Computed values

DFT (PBE) gives Al₂B₂PN₃ (P3m1, trigonal) (remark: doubtful: the cell and its end members may not have kept one structure) a mixing enthalpy with respect to P3m1 AlBN₂ and P3m1 AlBP₂ of -17.80 meV atom⁻¹.